First-principles data

Task: estimate the GGA-PBE result for Ge2Bi2SeTe4 (space group Cm, No. 8) (remark: doubtful: it includes the strain energy of another functional's geometry).
Answer: heat of formation -0.1 eV atom⁻¹